DFT results

Cs2LiCoC6N6 [Fm-3m], neutral N vacancy, 32-atom cell
functional: HSE06
calculated E_gap (HOMO-LUMO): 2.106 eV
total magnetization of the cell: 1 Bohr magnetons
highest spin moment of any atom: 0.531 Bohr magnetons

Mn2CoAl [P4mm], Ni substituting for Co, 1 in 8
functional: r2SCAN
lattice parameter along the a axis: 2.943 Å
lattice parameter c: 5.968 Å
average distance from the impurity site to the 14 nearest atoms: 2.692 Å
per-atom volume change ΔV/V0: 0.261 %

(10-10) hexagonal In3NiLa3Ge2 surface [P-62m, No. 189], d_slab = 6.5 Å
functional: optB88-vdW
density of electronic states g(E) within roughly 0.2 eV on either side of the Fermi level: 0.544 states/eV per atom

hexagonal Zn2Cu7 [P-62m, No. 189]
functional: HSE06
density of electronic states g(E) within roughly 0.4 eV on either side of the Fermi level: 0.218 states/eV per atom

PbSnS2 [Pmmn]
functional: PET-MAD-S 1.6 (machine-learned potential)
formation energy from the elements: -0.6 eV atom⁻¹

TaMoS2Se2 [P2/m], sheet, 1 layer
functional: r²SCAN+D3(BJ)
density of electronic states g(E) within roughly 0.2 eV on either side of the Fermi level: 0.466 states/eV per atom

chalcopyrite AgGaSe2 [I-42d], Mo substituting for Ga, 1 in 10
functional: PET-OMat-S (machine-learned potential)
ΔE_sub: 2.3 eV

(110) cubic ZnNi2Mn surface [Fm-3m, No. 225], d_slab = 8.0 Å
functional: HSE06
remark: doubtful: it includes the strain energy of another functional's geometry
surface energy γ: 1.8 J/m2